Calculated properties

[HSE] Mn2TaTe6 in C2/m: calculated Eg = 0.0 eV
[r²SCAN] Sc6Cu2Au in Immm: Sc 3d projected DOS at the Fermi level (states/eV per Sc atom) = 0.85, Cu 3d projected DOS at the Fermi level (states/eV per Cu atom) = 0.074, Au 5d projected DOS at the Fermi level (states/eV per Au atom) = 0.080
[r²SCAN] Pd4Cu5 in I4/mmm: reflectance at 450 nm = 54 %, reflectance at 550 nm = 60 %, reflectance at 633 nm = 66 %, reflectance at 650 nm = 67 %
[r²SCAN] Nb4SnC2Se in P-6m2: electric field gradient Vzz at Sn = -27.0 ×10²¹ V/m², (Vxx − Vyy)/Vzz at the Sn site = 0.00, electric field gradient Vzz at C = 0.30 ×10²¹ V/m², (Vxx − Vyy)/Vzz at the C site = 0.00, electric field gradient Vzz at Se = 8.50 ×10²¹ V/m², (Vxx − Vyy)/Vzz at the Se site = 0.00
[r²SCAN] HfPdZnIn in F-43m: Hf 5d projected DOS at the Fermi level (states/eV per Hf atom) = 0.62, Pd 4d projected DOS at the Fermi level (states/eV per Pd atom) = 0.15, Zn 3d projected DOS at the Fermi level (states/eV per Zn atom) = 0.009, In 5s projected DOS at the Fermi level (states/eV per In atom) = 0.027, In 5p projected DOS at the Fermi level (states/eV per In atom) = 0.19
[r²SCAN] tetragonal BaC2 in I4/mmm: electric field gradient Vzz at Ba = -7.37 ×10²¹ V/m², (Vxx − Vyy)/Vzz at the Ba site = 0.00, magnitude of CQ(Ba) = 42.1 MHz, Ba NQR frequency ν_NQR (highest line) = 21.0 MHz, electric field gradient Vzz at C = -7.06 ×10²¹ V/m², (Vxx − Vyy)/Vzz at the C site = 0.00
[r2SCAN+rVV10] CsK2LiBr4 in Cmcm: electron effective mass = 0.40 m₀
[r²SCAN] Ag10Si4O13 in P-1: Si–O nearest-neighbor distance = 1.60 Å, Ag–O nearest-neighbor distance = 2.16 Å
[r²SCAN] Pd2Bi2Te in Cmc2_1: mean net atomic charge of Pd from Bader analysis = -0.37 e, mean net atomic charge of Bi from Bader analysis = 0.43 e, mean net atomic charge of Te from Bader analysis = -0.13 e
[r²SCAN] TlMgRu2O8 in C2/m: E_form = -1.2 eV per atom
[r2SCAN+rVV10] C7H10NO6P in P-1: distance to the convex hull = 128 meV per atom, atomisation energy per atom = 4.86 eV per atom, density ρ = 1.74 g/cc
[r²SCAN] HoD3-type thulium(III) hydride (remark: 4f levels left out): calculated Eg = 0.0 eV